First-principles data

According to AM05, Sn₃SiGe [No. 44] (remark: doubtful: it includes the strain energy of another functional's geometry) has an energy of mixing from Sn3Si2 and Sn3Ge2 in the Imm2 structure of 1.741 meV/atom.
According to r2SCAN meta-GGA, Sn₆Si₃Ge [No. 8] has an energy of mixing from Sn3Si2 and Sn3Ge2 in the Imm2 structure of 1.040 meV/atom.